Calculated properties

compound  system  theory  remark  result
β-Ga2O3 (C2/m) with Hf on 4.17% of the Ga sites (1.6×10²¹ cm⁻³)  periodic array of neutral dopants, site beside 6 O, at the undoped r2SCAN lattice, site symmetry m, no spin-orbit coupling  r²SCAN  the same calculation in HSE06 missed its lab check  Burstein–Moss shift ΔEBM (undoped host, rigid bands, same electron concentration) 1.370 eV; electron effective mass from the plasma frequency (undoped host, rigid bands, same n) 0.485 m0; unscreened plasma frequency ħω_p (rigid-band model of the undoped host, same electron density) 2.12 eV
GaAs (space group F-43m) doped with 6.9×10²⁰ cm⁻³ Be occupying 3.12% of the Ga sublattice  periodic dopants in charge state q = 0, undoped lattice parameters from r2SCAN, w/o SOC  TASK on r²SCAN geometries  the same calculation in HSE06 missed its lab check  optical bandgap increase with EF lowered rigidly in the undoped host bands to give the same hole count 0.421 eV; plasma effective mass of holes (undoped host, rigid bands, same carrier density) 0.400 m0; rigid-band unscreened plasma energy of the pristine host at equal hole density 1.54 eV
c-Ge (Fd-3m) at a substitutional Te doping level of 6.8×10²⁰ cm⁻³ (atomic fraction 1.56%)  periodic dopants in the neutral charge state, undoped r2SCAN lattice vectors, spin-orbit effects omitted, bottom of the conduction band taken at L  HSE06 on r²SCAN geometries  this method missed its lab check; the sampled k-points may miss some valleys  absorption-edge blueshift for the pristine host with as many added electrons and a uniform compensating background 0.553 eV; electron effective mass from the plasma frequency (undoped host in jellium, same n) 0.199 m0; unscreened Drude plasma energy with the dopants replaced by jellium at the same free-electron density 3.08 eV
Br-doped SnO2 (P42/mnm, 2.08% of O sites substituted, 1.1×10²¹ cm⁻³)  periodic array of neutral dopants, at the undoped r2SCAN lattice, site symmetry m, no spin-orbit coupling  r²SCAN  the same calculation in HSE06 missed its lab check; another form is close in energy, and other methods may prefer it  Burstein–Moss shift ΔEBM (undoped host, rigid bands, same electron concentration) 1.486 eV; electron effective mass from the plasma frequency (undoped host, rigid bands, same n) 0.405 m0; unscreened plasma frequency ħω_p (rigid-band model of the undoped host, same electron density) 1.98 eV